crystal & symmetry & system & theory & surface energy [J/m2] \\
\hline
LiRe2Al & P4mm & (001) surface & DFT (PBEsol) & 1.5 \\
mercury zirconium nitride HgZr$_{4}$N$_{3}$ & P6$_{3}$/mmc, #194 & (10$\bar{1}$0)-oriented surface & r2SCAN meta-GGA & 1.8 \\